gaseous BiPh, name: phenylbismuth by ωB97X-D3(BJ) => bismuth–carbon distance (centre to ligand) 2.211 Å